Simulation summary

Within LDA, NbSi3C4 (P3m1) is found to have a DOS within ~0.4 eV of E_F of 0.310 states/eV per atom.
Within r²SCAN, InAl2N2P (P3m1, No. 156) is found to have a DOS within ~0.4 eV of E_F of 0.056 states/eV per atom.
Within PBE, a Pd_i^{×} center in NiAs-type PdTe (32-atom supercell) is found to have a DOS within ~0.4 eV of E_F of 0.516 states/eV per atom.
A C_Si^{×} center (next to 4 Ge) in Si3CGe2 (I-4m2, No. 119) (30-atom supercell) was studied in PBE, where its DOS within ~0.4 eV of E_F equals 0.117 states/eV per atom.
Within PBE, InAg3O2 (R-3m, No. 166) is found to have a DOS within ~0.4 eV of E_F of 0.103 states/eV per atom.
Ni4AgZn5 (P4/mmm, No. 123) was studied in r²SCAN, where its DOS within ~0.4 eV of E_F equals 0.352 states/eV per atom.
PtNiSi2 (Pmc21, No. 26) was studied in PBEsol, where its DOS within ~0.4 eV of E_F equals 0.250 states/eV per atom.
A v_Si^{×} center (site 3 of 3) in TaSiC2 (P3m1, No. 156) (36-atom supercell) was studied in PBE, where its DOS within ~0.4 eV of E_F equals 0.337 states/eV per atom.
Within PBEsol, Al4NiAg3 (R-3m) is found to have a DOS within ~0.4 eV of E_F of 0.388 states/eV per atom.
Within r2SCAN+D3(BJ), Li6ZnGa2 (C2/m, No. 12) is found to have a DOS within ~0.4 eV of E_F of 0.334 states/eV per atom.
NbWSi4 (P-1, No. 2) was studied in r²SCAN, where its DOS within ~0.4 eV of E_F equals 0.243 states/eV per atom, its arithmetic mean of the Voigt and Reuss shear moduli equals 172.4 GPa, its E_Hill equals 403.7 GPa, its polycrystalline Poisson's ratio ν (Hill average) equals 0.171, its polycrystalline longitudinal elastic wave velocity v_l equals 7.514 km/s and its shear sound speed (polycrystalline) equals 4.734 km/s.
Within LDA, a 2D sheet of NbMoSe4 (remark: doubtful) is found to have a DOS within ~0.4 eV of E_F of 0.543 states/eV per atom.
Within TPSS, a Zn_Al center in A15 V3Al (on 1 of 8 sublattice sites) (remark: doubtful) is found to have a DOS within ~0.4 eV of E_F of 1.421 states/eV per atom, a spin polarisation of the electronic states near the Fermi level of -3.19 % and a net spin magnetisation per cell of 5.651 μ_B.
A Zr_Sr center in SrAl4 (I4/mmm, No. 139) (on 1 of 5 sublattice sites) was studied in optB88-vdW, where its DOS within ~0.4 eV of E_F equals 0.433 states/eV per atom.
Within r2SCAN+D3(BJ), LiAl (R-3m, No. 166) (+2% biaxial strain in the (111) plane) is found to have a DOS within ~0.4 eV of E_F of 0.139 states/eV per atom.
Within r²SCAN, a neutral Mo-on-W antisite in NbW2MoSe8 (P-6m2) (36-atom cell) is found to have a DOS within ~0.4 eV of E_F of 0.227 states/eV per atom.